Calculated properties

r2SCAN meta-GGA predicts that BaAgAuF6 [C2] has a hole mass along the b-axis of 0.88 mₑ, a hole effective mass m$_{h}$* at 14° from the (001) normal of 4.6 mₑ and an effective mass of holes at 14° to the a-axis of 5.4 mₑ.
r2SCAN+rVV10 predicts that triclinic C$_{8}$H$_{11}$ClN$_{4}$S [P$\bar{1}$, No. 2] has a m$_{h}$* at 10° from [1$\bar{1}$$\bar{1}$] of 1.8 mₑ, a hole effective mass m$_{h}$* at 17° from the (100) normal of 3.0 mₑ and a m$_{h}$* at 6° from [01$\bar{1}$] of 5.2 mₑ.